crystal  system  theory  remark  standard deviation of per-atom Ga 1s binding-energy shifts in the initial-state approximation [eV]  most negative initial-state Ga 1s XPS chemical shift from the mean binding energy [eV]  initial-state EB,max − ⟨EB⟩ for the Ga 1s level of these atoms [eV]
Ga-Zn-O in the amorphous phase (Ga:Zn at. ratio 1:1)  36 Ga atoms, quenched, defect-free, sample ID 7  r2SCAN  not checked against measurements; a learned potential made the glass  0.20  -0.43  0.52